DFT results

When Mn9Fe4Ga11 [Cmmm, orthorhombic] is calculated with r²SCAN, the minimum Fe–Ga interatomic distance is 2.55 angstrom, the minimum Mn–Fe interatomic distance is 2.61 angstrom, the minimum Mn–Ga interatomic distance is 2.64 angstrom and the shortest Mn–Mn distance is 2.72 angstrom.

When KTl2AcBr6 [P2_1/c, monoclinic] is calculated with r2SCAN+rVV10, the minimum Ac–Br interatomic distance is 3.03 angstrom, the minimum K–Br interatomic distance is 3.19 angstrom and the minimum Tl–Br interatomic distance is 3.22 angstrom.

When KGeWO5 [C2/c, monoclinic] is calculated with r2SCAN+U, the minimum Ge–O interatomic distance is 1.76 angstrom, the minimum W–O interatomic distance is 1.92 angstrom and the minimum K–O interatomic distance is 2.60 angstrom.

We ran r²SCAN on RbCrS2 [R-3m, rhombohedral] and found that its minimum Cr–S interatomic distance is 2.46 angstrom and its minimum Rb–S interatomic distance is 3.24 angstrom.

When ScPd3Au4 [Immm, orthorhombic] is calculated with r²SCAN, the minimum Sc–Pd interatomic distance is 2.81 angstrom, the minimum Pd–Au interatomic distance is 2.82 angstrom and the shortest Au–Au distance is 2.84 angstrom.

When C4H10Cl4MoO2 [Cc, monoclinic] is calculated with r2SCAN+rVV10, the minimum H–C interatomic distance is 1.09 angstrom, the minimum C–O interatomic distance is 1.44 angstrom, the minimum Mo–O interatomic distance is 2.17 angstrom and the minimum Mo–Cl interatomic distance is 2.31 angstrom.

When Mg4MnSe5 [C2/m, monoclinic] is calculated with r²SCAN, the minimum Mg–Se interatomic distance is 2.73 angstrom and the minimum Mn–Se interatomic distance is 2.73 angstrom.

We ran r2SCAN+U on Cs2Cr(NO3)5 [P3_221, trigonal] and found that its minimum N–O interatomic distance is 1.20 angstrom, its minimum Cr–O interatomic distance is 1.97 angstrom and its minimum Cs–O interatomic distance is 3.08 angstrom.